With DFT (PBEsol), we obtain for CaAuAl2 in Cmcm, No. 63 a θD from the mean sound velocity of 336.7 K.

With DFT (PBEsol), we obtain for Cd4ZnS4Te in I-4m2, No. 119 a θD from the mean sound velocity of 214.8 K.

Calculations on Co4Cu5AgAl4 in P-1 with MACE-MPA-0 (machine-learned potential) yield a θD from the mean sound velocity of 340.9 K.

With r2SCAN meta-GGA, we obtain for CaNb2IrPt in Fmm2, No. 42 a θD from the mean sound velocity of 282.2 K.